Relaxed structures from a DFT study of NiCl2 adsorbed on Ni/Si-terminated NiSi(111) precovered with 5.2 I per nm²

They can include metastable forms and reference structures, such as a clean host or a free molecule. Learned potentials proposed many of the starting structures, and made any amorphous part.

A slab (Cl2I6Ni43Si48), relaxed in rev-vdW-DF2 with the first 51 atoms held:
99
Lattice="12.2077 0 0 -3.6401 9.4845 0 0 0 25" pbc="T T F"
Si 10.925 0.632 6
Si 5.643 3.794 6
Si 0.36 6.955 6
Ni 10.224 2.833 6.214
Ni 4.942 5.995 6.214
Ni -0.341 9.156 6.214
Si 5.426 0.475 6.349
Si 0.144 3.637 6.349
Si 7.069 6.798 6.349
Si 1.746 1.488 6.425
Si 8.671 4.65 6.425
Si 3.389 7.811 6.425
Ni 3.874 2.291 6.56
Ni -1.409 5.453 6.56
Ni 5.516 8.614 6.56
Si 8.455 1.331 6.774
Si 3.172 4.492 6.774
Si -2.11 7.654 6.774
Ni 6.365 2.25 7.511
Ni 1.083 5.412 7.511
Ni 8.008 8.573 7.511
Ni -0.119 1.743 7.78
Ni 6.806 4.905 7.78
Ni 1.523 8.066 7.78
Si 9.998 2.662 8.517
Si 4.716 5.824 8.517
Si -0.567 8.985 8.517
Ni 2.372 1.702 8.731
Ni 9.297 4.863 8.731
Ni 4.015 8.025 8.731
Si 6.102 0.357 8.942
Si 4.499 2.505 8.866
Si 0.82 3.518 8.942
Si -0.783 5.667 8.866
Si 7.745 6.68 8.942
Si 6.142 8.828 8.866
Ni 8.229 1.16 9.077
Ni 2.947 4.321 9.077
Ni -2.336 7.483 9.077
Si 0.603 0.2 9.291
Si 7.528 3.361 9.291
Si 2.246 6.522 9.291
Ni 10.721 1.119 10.028
Ni 5.438 4.28 10.028
Ni 0.156 7.441 10.028
Ni 4.236 0.612 10.296
Ni -1.046 3.773 10.296
Ni 5.879 6.934 10.296
Si 2.147 1.531 11.033
Si 9.072 4.692 11.033
Si 3.789 7.854 11.033
Ni 1.448 3.759 11.2
Ni 6.693 0.56 11.252
Ni 8.364 6.909 11.261
Si 8.843 1.381 11.395
Si 5.169 2.385 11.406
Si 3.586 4.557 11.407
Si -0.122 5.556 11.42
Si -1.704 7.729 11.388
Si 6.791 8.726 11.396
Ni 7.323 3.175 11.536
Ni 0.377 0.046 11.614
Ni 2.034 6.327 11.553
Si -0.287 2.251 11.773
Si 6.595 5.389 11.839
Si 1.278 8.545 11.833
Ni 2.826 0.01 12.675
Ni 9.729 3.117 12.707
Ni 4.451 6.314 12.714
Ni 3.311 2.648 12.813
Ni -1.981 5.784 12.825
Ni 4.913 8.979 12.804
Si 1.283 3.442 13.533
Si 6.526 0.304 13.632
Ni 5.78 2.567 13.585
Ni 0.512 5.707 13.582
Si 8.172 6.707 13.587
Ni 7.354 8.828 13.601
Si 7.832 3.299 13.926
Si 2.576 6.735 13.874
Si 9.585 1.133 14.011
Ni -0.458 1.862 13.957
Si 4.304 4.319 13.984
Si -1.119 7.526 14.02
Si -2.737 9.374 14.018
Ni 6.405 5.144 14.112
Ni 1.049 8.329 14.102
Si -1.031 4.153 14.237
Si 4.199 1.112 14.318
Si 5.728 7.418 14.327
Ni 8.957 5.026 14.869
I 2.862 5.04 16.131
I 0.497 1.125 16.329
I 8.375 1.735 16.26
Cl -1.454 4.375 16.348
Cl 7.258 5.109 16.323
I -0.029 7.648 16.441
I 4.399 1.784 16.762
I 5.291 7.809 16.765

A slab (Cl2I6Ni43Si48), relaxed in rev-vdW-DF2 with the first 51 atoms held:
99
Lattice="12.2077 0 0 -3.6401 9.4845 0 0 0 25" pbc="T T F"
Si 10.925 0.632 6
Si 5.643 3.794 6
Si 0.36 6.955 6
Ni 10.224 2.833 6.214
Ni 4.942 5.995 6.214
Ni -0.341 9.156 6.214
Si 5.426 0.475 6.349
Si 0.144 3.637 6.349
Si 7.069 6.798 6.349
Si 1.746 1.488 6.425
Si 8.671 4.65 6.425
Si 3.389 7.811 6.425
Ni 3.874 2.291 6.56
Ni -1.409 5.453 6.56
Ni 5.516 8.614 6.56
Si 8.455 1.331 6.774
Si 3.172 4.492 6.774
Si -2.11 7.654 6.774
Ni 6.365 2.25 7.511
Ni 1.083 5.412 7.511
Ni 8.008 8.573 7.511
Ni -0.119 1.743 7.78
Ni 6.806 4.905 7.78
Ni 1.523 8.066 7.78
Si 9.998 2.662 8.517
Si 4.716 5.824 8.517
Si -0.567 8.985 8.517
Ni 2.372 1.702 8.731
Ni 9.297 4.863 8.731
Ni 4.015 8.025 8.731
Si 6.102 0.357 8.942
Si 4.499 2.505 8.866
Si 0.82 3.518 8.942
Si -0.783 5.667 8.866
Si 7.745 6.68 8.942
Si 6.142 8.828 8.866
Ni 8.229 1.16 9.077
Ni 2.947 4.321 9.077
Ni -2.336 7.483 9.077
Si 0.603 0.2 9.291
Si 7.528 3.361 9.291
Si 2.246 6.522 9.291
Ni 10.721 1.119 10.028
Ni 5.438 4.28 10.028
Ni 0.156 7.441 10.028
Ni 4.236 0.612 10.296
Ni -1.046 3.773 10.296
Ni 5.879 6.934 10.296
Si 2.147 1.531 11.033
Si 9.072 4.692 11.033
Si 3.789 7.854 11.033
Ni 1.439 3.748 11.201
Ni 6.693 0.569 11.275
Ni 8.344 6.899 11.295
Si 8.846 1.355 11.382
Si 5.17 2.39 11.407
Si 3.57 4.538 11.404
Si -1.723 7.711 11.378
Si 6.813 8.715 11.383
Si -0.149 5.543 11.486
Ni 0.386 0.045 11.594
Ni 7.326 3.18 11.582
Ni 2.005 6.308 11.561
Si -0.278 2.246 11.763
Si 6.626 5.386 11.822
Si 1.298 8.534 11.8
Ni 9.816 3.115 12.529
Ni 2.844 0.011 12.657
Ni 4.489 6.279 12.686
Ni 3.31 2.618 12.834
Ni 4.926 8.931 12.753
Ni -2.06 5.771 12.905
Ni 5.812 2.494 13.585
Si 1.273 3.447 13.552
Ni 7.344 8.86 13.57
Si 6.562 0.251 13.656
Ni 0.467 5.697 13.687
Ni -0.526 1.864 13.943
Si 4.346 4.287 13.94
Si 2.61 6.656 13.854
Si -1.129 7.563 13.926
Si 9.475 1.177 13.962
Si 7.95 3.077 13.952
Si 8.299 6.834 14.019
Ni 1.09 8.271 14.046
Si -2.734 9.418 13.965
Ni 6.475 5.064 14.079
Si -1.108 4.112 14.245
Si 4.212 1.054 14.312
Si 5.786 7.364 14.283
Ni 8.813 4.848 15.058
I 3.082 4.967 16.169
I 0.463 1.133 16.272
Cl 8.766 6.957 16.263
I 0.119 7.259 16.265
Cl 10.593 4.037 16.364
I 6.823 4.176 16.557
I 5.195 8.177 16.608
I 4.18 1.441 16.809

A slab (Cl2I6Ni43Si48), relaxed in rev-vdW-DF2 with the first 51 atoms held:
99
Lattice="12.2077 0 0 -3.6401 9.4845 0 0 0 25" pbc="T T F"
Si 10.925 0.632 6
Si 5.643 3.794 6
Si 0.36 6.955 6
Ni 10.224 2.833 6.214
Ni 4.942 5.995 6.214
Ni -0.341 9.156 6.214
Si 5.426 0.475 6.349
Si 0.144 3.637 6.349
Si 7.069 6.798 6.349
Si 1.746 1.488 6.425
Si 8.671 4.65 6.425
Si 3.389 7.811 6.425
Ni 3.874 2.291 6.56
Ni -1.409 5.453 6.56
Ni 5.516 8.614 6.56
Si 8.455 1.331 6.774
Si 3.172 4.492 6.774
Si -2.11 7.654 6.774
Ni 6.365 2.25 7.511
Ni 1.083 5.412 7.511
Ni 8.008 8.573 7.511
Ni -0.119 1.743 7.78
Ni 6.806 4.905 7.78
Ni 1.523 8.066 7.78
Si 9.998 2.662 8.517
Si 4.716 5.824 8.517
Si -0.567 8.985 8.517
Ni 2.372 1.702 8.731
Ni 9.297 4.863 8.731
Ni 4.015 8.025 8.731
Si 6.102 0.357 8.942
Si 4.499 2.505 8.866
Si 0.82 3.518 8.942
Si -0.783 5.667 8.866
Si 7.745 6.68 8.942
Si 6.142 8.828 8.866
Ni 8.229 1.16 9.077
Ni 2.947 4.321 9.077
Ni -2.336 7.483 9.077
Si 0.603 0.2 9.291
Si 7.528 3.361 9.291
Si 2.246 6.522 9.291
Ni 10.721 1.119 10.028
Ni 5.438 4.28 10.028
Ni 0.156 7.441 10.028
Ni 4.236 0.612 10.296
Ni -1.046 3.773 10.296
Ni 5.879 6.934 10.296
Si 2.147 1.531 11.033
Si 9.072 4.692 11.033
Si 3.789 7.854 11.033
Ni 6.696 0.569 11.219
Ni 1.453 3.754 11.191
Ni 8.347 6.897 11.25
Si 8.84 1.378 11.379
Si 5.162 2.395 11.42
Si 3.594 4.558 11.422
Si -1.72 7.701 11.411
Si 6.797 8.72 11.399
Si -0.129 5.555 11.465
Ni 2.028 6.315 11.546
Ni 0.376 0.048 11.588
Ni 7.324 3.184 11.558
Si -0.268 2.257 11.75
Si 1.282 8.526 11.843
Si 6.563 5.397 11.862
Ni 9.754 3.117 12.648
Ni -0.836 9.478 12.67
Ni 3.283 2.689 12.831
Ni 4.419 6.292 12.762
Ni 4.914 8.975 12.779
Ni -2.016 5.797 12.879
Si 6.526 0.267 13.553
Ni 5.81 2.587 13.6
Si 1.279 3.55 13.555
Si 8.142 6.748 13.584
Ni 7.347 8.864 13.618
Ni 0.466 5.731 13.666
Ni -0.474 1.913 13.921
Si 7.895 3.492 13.902
Si 2.506 6.658 13.873
Si -2.744 9.436 13.946
Si 9.581 1.159 13.953
Ni 6.368 5.192 14.139
Ni 1.047 8.324 14.106
Si 4.22 1.101 14.167
Si 4.251 4.301 14.154
Si -1.089 7.476 14.159
Si -1.094 4.17 14.267
Si 5.688 7.454 14.337
Ni 8.898 5.234 15.061
I 8.202 1.778 16.112
I 0.693 1.367 16.185
Cl -1.437 4.048 16.372
Cl 7.045 5.035 16.376
I 4.421 0.166 16.551
I 3.383 4.341 16.553
I -2.219 7.237 16.578
I 5.094 7.838 16.736

A slab (Cl2I6Ni43Si48), relaxed in rev-vdW-DF2 with the first 51 atoms held:
99
Lattice="12.2077 0 0 -3.6401 9.4845 0 0 0 25" pbc="T T F"
Si 10.925 0.632 6
Si 5.643 3.794 6
Si 0.36 6.955 6
Ni 10.224 2.833 6.214
Ni 4.942 5.995 6.214
Ni -0.341 9.156 6.214
Si 5.426 0.475 6.349
Si 0.144 3.637 6.349
Si 7.069 6.798 6.349
Si 1.746 1.488 6.425
Si 8.671 4.65 6.425
Si 3.389 7.811 6.425
Ni 3.874 2.291 6.56
Ni -1.409 5.453 6.56
Ni 5.516 8.614 6.56
Si 8.455 1.331 6.774
Si 3.172 4.492 6.774
Si -2.11 7.654 6.774
Ni 6.365 2.25 7.511
Ni 1.083 5.412 7.511
Ni 8.008 8.573 7.511
Ni -0.119 1.743 7.78
Ni 6.806 4.905 7.78
Ni 1.523 8.066 7.78
Si 9.998 2.662 8.517
Si 4.716 5.824 8.517
Si -0.567 8.985 8.517
Ni 2.372 1.702 8.731
Ni 9.297 4.863 8.731
Ni 4.015 8.025 8.731
Si 6.102 0.357 8.942
Si 4.499 2.505 8.866
Si 0.82 3.518 8.942
Si -0.783 5.667 8.866
Si 7.745 6.68 8.942
Si 6.142 8.828 8.866
Ni 8.229 1.16 9.077
Ni 2.947 4.321 9.077
Ni -2.336 7.483 9.077
Si 0.603 0.2 9.291
Si 7.528 3.361 9.291
Si 2.246 6.522 9.291
Ni 10.721 1.119 10.028
Ni 5.438 4.28 10.028
Ni 0.156 7.441 10.028
Ni 4.236 0.612 10.296
Ni -1.046 3.773 10.296
Ni 5.879 6.934 10.296
Si 2.147 1.531 11.033
Si 9.072 4.692 11.033
Si 3.789 7.854 11.033
Ni 6.715 0.599 11.22
Ni 1.436 3.737 11.279
Ni 8.322 6.902 11.297
Si 8.859 1.368 11.418
Si 5.154 2.398 11.428
Si 3.574 4.566 11.385
Si -0.107 5.557 11.373
Si -1.716 7.708 11.387
Si 6.808 8.711 11.448
Ni -3.246 9.482 11.521
Ni 7.316 3.159 11.575
Ni 2.018 6.369 11.626
Si 6.52 5.356 11.812
Si 1.383 8.586 11.79
Si -0.357 2.242 11.855
Ni -0.763 9.48 12.638
Ni 9.732 3.136 12.664
Ni -1.99 5.777 12.723
Ni 4.452 6.32 12.691
Ni 3.292 2.614 12.845
Ni 4.921 8.925 12.829
Si 6.585 0.339 13.616
Ni 5.751 2.516 13.627
Si 1.287 3.522 13.647
Ni 0.419 5.638 13.607
Si 8.17 6.373 13.603
Ni 7.63 8.751 13.603
Si 0.996 0.646 13.651
Si -0.959 7.482 13.841
Si 9.666 1.006 13.918
Si 7.814 3.362 13.956
Si 4.123 4.361 14.023
Si 2.535 6.215 14.033
Ni 1.195 8.191 13.991
Ni 6.34 5.084 14.082
Ni -0.536 2.136 14.212
Si 4.198 0.972 14.304
Si 5.847 7.386 14.278
Si -1.305 4.372 14.352
Ni 9.49 2.681 15.337
I -2.854 8.143 15.694
Cl 10.155 4.936 16.306
I 5.24 4.438 16.381
I 1.979 7.32 16.372
I 3.469 1.121 16.703
Cl 7.894 2.021 16.653
I 5.734 8.133 16.68
I -0.464 1.954 16.782

A slab (I6Ni42Si48), relaxed in rev-vdW-DF2 with the first 51 atoms held:
96
Lattice="12.2077 0 0 -3.6401 9.4845 0 0 0 25" pbc="T T F"
Si 10.925 0.632 6
Si 5.643 3.794 6
Si 0.36 6.955 6
Ni 10.224 2.833 6.214
Ni 4.942 5.995 6.214
Ni -0.341 9.156 6.214
Si 5.426 0.475 6.349
Si 0.144 3.637 6.349
Si 7.069 6.798 6.349
Si 1.746 1.488 6.425
Si 8.671 4.65 6.425
Si 3.389 7.811 6.425
Ni 3.874 2.291 6.56
Ni -1.409 5.453 6.56
Ni 5.516 8.614 6.56
Si 8.455 1.331 6.774
Si 3.172 4.492 6.774
Si -2.11 7.654 6.774
Ni 6.365 2.25 7.511
Ni 1.083 5.412 7.511
Ni 8.008 8.573 7.511
Ni -0.119 1.743 7.78
Ni 6.806 4.905 7.78
Ni 1.523 8.066 7.78
Si 9.998 2.662 8.517
Si 4.716 5.824 8.517
Si -0.567 8.985 8.517
Ni 2.372 1.702 8.731
Ni 9.297 4.863 8.731
Ni 4.015 8.025 8.731
Si 6.102 0.357 8.942
Si 4.499 2.505 8.866
Si 0.82 3.518 8.942
Si -0.783 5.667 8.866
Si 7.745 6.68 8.942
Si 6.142 8.828 8.866
Ni 8.229 1.16 9.077
Ni 2.947 4.321 9.077
Ni -2.336 7.483 9.077
Si 0.603 0.2 9.291
Si 7.528 3.361 9.291
Si 2.246 6.522 9.291
Ni 10.721 1.119 10.028
Ni 5.438 4.28 10.028
Ni 0.156 7.441 10.028
Ni 4.236 0.612 10.296
Ni -1.046 3.773 10.296
Ni 5.879 6.934 10.296
Si 2.147 1.531 11.033
Si 9.072 4.692 11.033
Si 3.789 7.854 11.033
Ni 1.466 3.745 11.165
Ni 6.693 0.548 11.261
Ni 8.364 6.916 11.264
Si 8.837 1.358 11.397
Si 5.173 2.382 11.441
Si 3.593 4.539 11.412
Si -0.118 5.542 11.448
Si -1.703 7.735 11.38
Si 6.795 8.721 11.41
Ni 7.318 3.158 11.529
Ni 0.383 0.053 11.609
Ni 2.033 6.317 11.564
Si -0.282 2.263 11.782
Si 6.621 5.38 11.76
Si 1.28 8.54 11.838
Ni 9.745 3.119 12.638
Ni 2.828 0.013 12.673
Ni 4.442 6.305 12.692
Ni 3.313 2.648 12.837
Ni -1.996 5.781 12.831
Ni 4.923 8.976 12.852
Si 1.303 3.497 13.509
Ni 5.827 2.587 13.62
Ni 0.489 5.731 13.629
Si 8.167 6.589 13.626
Ni 7.371 8.817 13.591
Si 6.544 0.319 13.657
Si 7.885 3.48 13.887
Si 2.577 6.728 13.887
Si 9.592 1.167 14.007
Ni -0.441 1.875 13.971
Si 4.298 4.305 14.026
Ni 6.387 5.118 13.956
Si -1.149 7.531 14.005
Si -2.735 9.372 14.012
Ni 1.037 8.314 14.098
Si -1.042 4.13 14.207
Si 4.233 1.107 14.319
Si 5.815 7.344 14.284
I 2.955 5.066 16.193
I 0.596 1.182 16.303
I 8.704 2.046 16.36
I -0.138 7.46 16.437
I 4.465 1.665 16.787
I 5.726 7.636 16.765
